First-principles data

zinc thioaluminate (space group I-4, no. 82) | a fit to the RPA's screening (on r2SCAN's bands) | screening wave vector 1.26 Å⁻¹
Al4CdAs4S (space group Cm, no. 8) | a fit to the RPA's screening (on r2SCAN's bands) | screening wave vector 1.18 Å⁻¹
MgHg2Se3 (space group Imm2) | a fit to the RPA's screening (on r2SCAN's bands) | screening wave vector 1.14 Å⁻¹
titanium trisulfide (space group P2_1/m, no. 11) | a fit to the RPA's screening (on r2SCAN's bands) | screening wave vector 1.34 Å⁻¹
ordered Mg0.75Cd0.25S (space group P-43m, no. 215) | a fit to the RPA's screening (on r2SCAN's bands) | screening wave vector 1.20 Å⁻¹
barium thiosilicate (space group P2_1/m, no. 11) | a fit to the RPA's screening (on r2SCAN's bands) | screening wave vector 1.25 Å⁻¹
zinc-blende BeSe (space group F-43m) | a fit to the RPA's screening (on r2SCAN's bands) | screening wave vector 1.27 Å⁻¹
RbHfF5 (rubidium hafnium fluoride) (space group Cmce, no. 64) | a fit to the RPA's screening (on r2SCAN's bands) | screening wave vector 1.43 Å⁻¹